DFT results

Crystal, Case, Theory, Remark, 0 K thermochemical limit for the reaction [eV]
gas-phase dissociative ionization e⁻ + ZrCpCl2 → ZrCpCl⁺ + Cl + 2 e⁻, -, ωB97M-V//ωB97X-D3(BJ), not checked against measurements, 11.38
electron-induced heterolytic cleavage of gas-phase MnI into the Mn cation and the I anion, -, ωB97M-V//ωB97X-D3(BJ), not checked against measurements, 6.60
gas-phase dissociative electron attachment e⁻ + Zr(OtBu)2 → Zr(OtBu) + OtBu⁻, -, PBE0-D3(BJ)//ωB97X-D3(BJ), not checked against measurements, 3.37
gas-phase dissociative electron attachment e⁻ + MoO2Cl(OMe) → MoO2(OMe)⁻ + Cl, -, PBE0-D3(BJ)//ωB97X-D3(BJ), not checked against measurements, 2.61
GeF2 + Br⁺ + 2e⁻ channel in the electron ionization of gas-phase GeF2Br, -, r²SCAN-D4//ωB97X-D3(BJ), not checked against measurements, 13.17
gas-phase dipolar dissociation e⁻ + [InBr3]2 → InBr3⁺ + InBr3⁻ + e⁻, -, ωB97M-V//ωB97X-D3(BJ), not checked against measurements, 8.93
the gas-phase dissociative ionization e⁻ + Ru(allyl)Cl(CO)3 → Ru(allyl)Cl(CO)2 + CO⁺ + 2 e⁻, -, ωB97M-V//ωB97X-D3(BJ), not checked against measurements, 15.67
gas-phase dissociative electron attachment e⁻ + SnCl2(SMe2) → SnCl(SMe2) + Cl⁻, -, B2GP-PLYP-D3(BJ)//ωB97X-D3(BJ), not checked against measurements, 0.51
gas-phase dissociative ionization e⁻ + GeCp2 → GeCp⁺ + Cp + 2 e⁻, -, r²SCAN-D4//ωB97X-D3(BJ), not checked against measurements, 7.77
the gas-phase dissociative electron attachment e⁻ + SiHFClI → SiFClI + H⁻, -, CCSD(T)//ωB97X-D3(BJ), not checked against measurements, 3.17
gas-phase dissociative electron attachment e⁻ + AsH(OMe) → As(OMe)⁻ + H, -, PBE0-D3(BJ)//ωB97X-D3(BJ), not checked against measurements, 1.94
the gas-phase ion-pair formation e⁻ + Ir(OMe)2 → Ir(OMe)⁻ + OCH3⁺ (rearranged) + e⁻, -, CCSD(T)//ωB97X-D3(BJ), not checked against measurements; a ground state's spin is unsure, 9.43
gas-phase dissociative ionization e⁻ + GeH2(iPr) → GeH(iPr) + H⁺ + 2 e⁻, -, PBE0-D3(BJ)//ωB97X-D3(BJ), not checked against measurements, 16.05
gas-phase ion-pair formation e⁻ + BCl3(NCMe) → BCl3⁻ + MeCN⁺ + e⁻, NCMe: acetonitrile, r²SCAN-D4//ωB97X-D3(BJ), not checked against measurements, 11.37
the gas-phase dissociative ionization e⁻ + RuOCl3 → RuCl3 + O⁺ + 2 e⁻, -, PBE0-D3(BJ)//ωB97X-D3(BJ), not checked against measurements, 17.83
the gas-phase dissociative electron attachment e⁻ + SbCl3(OH2) → SbCl2(OH2) + Cl⁻, -, r²SCAN-D4//ωB97X-D3(BJ), not checked against measurements, -0.10
gas-phase dissociative electron attachment e⁻ + WCl5(NHMe2) → WCl5⁻ + HNMe2, -, ωB97M-V//ωB97X-D3(BJ), not checked against measurements, -2.21
the gas-phase ion-pair formation e⁻ + HCHO → HCO⁺ + H⁻ + e⁻, -, r²SCAN-D4//ωB97X-D3(BJ), not checked against measurements, 11.33
gas-phase dissociative electron attachment e⁻ + Si(nPr)Cl3 → SiCl3 + nPr⁻, -, ωB97M-V//ωB97X-D3(BJ), not checked against measurements, 4.03
SiHFCl + H⁻ channel of DEA to gaseous SiH2FCl, -, PBE0-D3(BJ)//ωB97X-D3(BJ), not checked against measurements, 3.19
NH2⁺ + La + 2e⁻ fragmentation channel of gas-phase La(NH2) under electron ionization, -, CCSD(T)//ωB97X-D3(BJ), not checked against measurements; spin-contaminated; an atom's spin-orbit lowering may be too small, 15.21
HfF + F⁺ + 2e⁻ channel in the electron ionization of gas-phase HfF2, -, B2GP-PLYP-D3(BJ)//ωB97X-D3(BJ), not checked against measurements; the spin-orbit correction may lower a closed shell slightly too much, 24.12
Re(O)H + O⁺ + 2e⁻ channel in the electron ionization of gas-phase ReO2H, -, PBE0-D3(BJ)//ωB97X-D3(BJ), not checked against measurements; a ground state's spin is unsure, 20.56
the gas-phase dissociative electron attachment e⁻ + SiMe3(SMe) → SiMe3 + SMe⁻, -, r²SCAN-D4//ωB97X-D3(BJ), not checked against measurements, 1.95